Calculations on NaSb (P2_1/c) with r2SCAN+rVV10 yield an elastic constant C46 of 0.7 GPa.
Calculations on LaAgAuAl2 (I-4m2) with r2SCAN yield a mean Bader basin volume V_Bader of La of 23.1 Å³, a mean Bader basin volume V_Bader of Ag of 24.8 Å³, a mean Bader basin volume V_Bader of Au of 29.9 Å³ and a mean Bader basin volume V_Bader of Al of 14.2 Å³.
With r2SCAN+rVV10, we obtain for Pt2Te (Cmcm) a reflectivity at 450 nm of 53 %, a reflectivity at 550 nm of 56 %, a reflectivity at 633 nm of 58 % and a reflectivity at 650 nm of 58 %.
Calculations on Pb2CuUS5 (Cmc2_1) with r2SCAN shifted to the HSE06 gap yield a computed blueshift of the absorption onset from the bandgap of 0.26 eV, a lowest photon energy with direct absorption coefficient α_dir ≥ 10 μm⁻¹ of 2.39 eV, a direct contribution to the absorption coefficient at 589 nm of 6.7 per μm and an ideal solar conversion efficiency of a 0.5 micron thick PV cell without phonon-assisted absorption of 26.2 %.
With r2SCAN, we obtain for ordered Ba0.25Sr0.75Ag (Im-3m) a volume of 30.6 A^3/atom.
Calculations on CaAg3O4 (Pm-3n) with r2SCAN yield an imaginary part of the interband dielectric function at 0.5 eV of 53, an imaginary part of the interband dielectric function at 0.75 eV of 9.0, an imaginary part of the interband dielectric function at 1 eV of 11, an imaginary part of the interband dielectric function at 1.25 eV of 6.9, an imaginary part of the interband dielectric function at 1.5 eV of 1.5 and an imaginary part of the interband dielectric function at 2 eV of 1.1.
With r2SCAN, we obtain for Ti8Al4CN3 (P-3m1) a mean Bader basin volume V_Bader of Ti of 10.1 Å³, a mean Bader basin volume V_Bader of Al of 21.2 Å³, a mean Bader basin volume V_Bader of C of 12.4 Å³ and a mean Bader basin volume V_Bader of N of 11.3 Å³.
Calculations on MnIn2Se3S (P1) with r2SCAN+rVV10 yield a nearest-neighbour bond length d(Mn–S) of 2.40 Å, a nearest-neighbour bond length d(In–S) of 2.49 Å and a nearest-neighbour bond length d(Mn–Se) of 2.54 Å.